Computed values

1. bare Cu(111) slab, dicarbonyl(cyclopentadienyl)(ethyl)ruthenium adsorbed on a full inhibitor layer of butanethiol (bound by BuSH → C4H9S* + ½ H2; 6.1 per nm²), less one molecule per cell,, 1.48 nm² supercell: rev-vdW-DF2//r²SCAN+rVV10 (remark: not checked against measurements) molecular adsorption energy (negative if bound) -0.46 eV
2. pristine (100) surface of TiN, H2O adsorbed on a full inhibitor layer of butanal (bound by butanal → C4H7O* + ½ H2; 5.6 per nm²), 1.78 nm² supercell: r²SCAN+rVV10 (remark: this method missed its lab check on layers' densities and losses; includes a rearrangement of the surface) molecular adsorption energy (negative if bound) -1.09 eV
3. bare TaN(100) (cubic, distorted), aniline adsorbed, 1.54 nm² supercell: rev-vdW-DF2//r²SCAN+rVV10 (remark: not checked against measurements; a structure isn't fully relaxed; its electronic state is in doubt; the ideal slab's distortion is peculiar to this cell) molecular adsorption energy (negative if bound) -2.13 eV
4. model ruthenium native oxide, disordered RuO2 on Ru(0001), OH density 3.8 per nm², MoCl5 adsorbed on a full inhibitor layer of acetylacetone (enol) (bound by Hacac + OH* → C5H7O2* + H2O; 2.5 per nm²), 1.57 nm² supercell: optB88-vdW//r²SCAN+rVV10 (remark: not checked against measurements; includes a rearrangement of the surface; its electronic state is in doubt; one patch of a glass that a learned potential made) molecular adsorption energy (negative if bound) -1.84 eV
5. bare Ru(0001) slab, bis(cyclopentadienyl)dimethylhafnium adsorbed on a full inhibitor layer of aniline (bound by aniline → C6H6N* + ½ H2; 1.9 per nm²), less one molecule per cell,, 1.57 nm² supercell: r²SCAN+rVV10 (remark: not checked against measurements) molecular adsorption energy (negative if bound) -1.62 eV
6. bare a-HfO2, tetrakis(dimethylamido)hafnium adsorbed on a full inhibitor layer of (dimethylamino)trimethylsilane (bound by SiMe3(NMe2) → SiC3H9* + C2H6N*; 0.8 per nm²), 1.19 nm² supercell: ωB97M-V//r²SCAN+rVV10 (remark: not checked against measurements; one patch of a glass that a learned potential made) molecular adsorption energy (negative if bound) -2.38 eV
7. bare a-Al2O3, tetrakis(tert-butoxo)hafnium adsorbed, 1.11 nm² supercell: ωB97M-V//r²SCAN+rVV10 (remark: not checked against measurements; crowded by its periodic images; one patch of a glass that a learned potential made) molecular adsorption energy (negative if bound) -4.12 eV
8. bare Pt(111) slab, MoCl5 adsorbed on a full inhibitor layer of butylphosphonic acid (bound by BuPO3H2 → PC4H10O3* + ½ H2; 4.8 per nm²), less one molecule per cell,, 1.67 nm² supercell: optB88-vdW//r²SCAN+rVV10 (remark: not checked against measurements; the reference layer relaxed to a lower form) molecular adsorption energy (negative if bound) -1.69 eV
9. bare Mo(110), MoO2Cl2 adsorbed on a full inhibitor layer of benzoic acid (bound by PhCOOH → C7H5O2* + ½ H2; 2.0 per nm²), less one molecule per cell,, 1.54 nm² cell: r²SCAN+rVV10 (remark: not checked against measurements) molecular adsorption energy (negative if bound) -5.67 eV
10. Si(100)-(2×1), with one Cl on each dimer atom, MoCl5 adsorbed, 1.18 nm² cell: HSE06-D3(BJ)//r²SCAN+rVV10 (remark: not checked against measurements) molecular adsorption energy (negative if bound) -0.52 eV
11. bare W(110) slab, tetrakis(dimethylamido)zirconium adsorbed on a full inhibitor layer of butanethiol (bound by BuSH → C4H9S* + ½ H2; 6.1 per nm²), less one molecule per cell,, 1.48 nm² supercell: r²SCAN+rVV10 (remark: not checked against measurements; the reference layer relaxed to a lower form) molecular adsorption energy (negative if bound) -0.70 eV
12. bare NiAl(110), MoF6 adsorbed, 0.92 nm² cell: rev-vdW-DF2//r²SCAN+rVV10 (remark: not checked against measurements; the adsorbed molecule has a nearly broken bond) molecular adsorption energy (negative if bound) -2.56 eV
13. wurtzite CoO(0001) with 5.7 bridging OH per nm² (a model of cobalt's native oxide), HfCl4 adsorbed on a full inhibitor layer of butylphosphonic acid (bound by BuPO3H2 → PC4H10O3* + H*; 2.8 per nm²), less one molecule per cell,, 1.40 nm² cell: rev-vdW-DF2//r²SCAN+rVV10 (remark: not checked against measurements; includes a rearrangement of the surface; this method nearly closes the oxide's gap) molecular adsorption energy (negative if bound) -2.67 eV
14. bare tetragonal W2N(001), β-Mo2N-type, MoO2Cl2 adsorbed on a full inhibitor layer of (dimethylamino)trimethylsilane (bound by SiMe3(NMe2) → SiC5H14N* + ½ H2; 2.0 per nm²), less one molecule per cell,, 1.46 nm² supercell: rev-vdW-DF2//r²SCAN+rVV10 (remark: not checked against measurements; a better pose may have been missed; its electronic state is in doubt; the slab has a lower form) molecular adsorption energy (negative if bound) -5.15 eV
15. a-SiO2 slab with 4.1 surface OH per nm², bis(ethylcyclopentadienyl)ruthenium adsorbed on a full inhibitor layer of (tert-butyl)(dimethylamino)dimethylsilane (bound by SiMe2(tBu)(NMe2) + H* → SiC6H15* + C2H7N; 2.1 per nm²), less one molecule per cell,, 1.45 nm² supercell: rev-vdW-DF2//r²SCAN+rVV10 (remark: not checked against measurements; one patch of a glass that a learned potential made; the slab has a lower form) molecular adsorption energy (negative if bound) -0.80 eV
16. amorphous MoO3 with an OH density of 4.1 nm⁻², as a model of native Mo oxide, tetrakis(dimethylamido)hafnium adsorbed on a full inhibitor layer of bis(dimethylamino)dimethylsilane (bound by SiMe2(NMe2)2 + H* → SiC4H12N* + C2H7N; 2.0 per nm²), less one molecule per cell,, 1.46 nm² supercell: optB88-vdW//r²SCAN+rVV10 (remark: not checked against measurements; its electronic state is in doubt; one patch of a glass that a learned potential made) molecular adsorption energy (negative if bound) -2.13 eV
17. amorphous Si3N4 with 4.3 F and 4.3 NH per nm², tricarbonyl(2,3-dimethylbutadiene)ruthenium adsorbed, 1.16 nm² cell: optB88-vdW//r²SCAN+rVV10 (remark: not checked against measurements; one patch of a glass that a learned potential made; the slab has a lower form) molecular adsorption energy (negative if bound) -0.96 eV
18. OH/H-terminated Si0.5Ge0.5(100) (Si-OH and Ge-H on every dimer, alternating from side to side along the row), tricarbonyl(trimethylenemethane)ruthenium adsorbed on a full inhibitor layer of (dimethylamino)trimethylsilane (bound by SiMe3(NMe2) + H* → SiC3H9* + C2H7N; 3.3 per nm²), less one molecule per cell,, 1.22 nm² supercell: rev-vdW-DF2//r²SCAN+rVV10 (remark: not checked against measurements; one random arrangement of the alloy) molecular adsorption energy (negative if bound) -0.46 eV
19. OH-terminated amorphous TiO2 (4.1 groups/nm²) with Mo(C6H6)* from Mo(C6H6)2 adsorption (C6H6 given off as the byproduct), H2 adsorbed, 1.46 nm² supercell: r²SCAN+rVV10 (remark: not checked against measurements; one patch of a glass that a learned potential made; the precursor's own reaction is doubtful) molecular adsorption energy (negative if bound) -0.49 eV
20. GaN(0001) slab in which three of every four top gallium atoms carry OH and the fourth carries H2O, tricarbonyl(trimethylenemethane)ruthenium adsorbed, 1.05 nm² supercell: r²SCAN+rVV10 (remark: not checked against measurements; the polar slab has an unscreened field; the slab has a lower form) molecular adsorption energy (negative if bound) -0.53 eV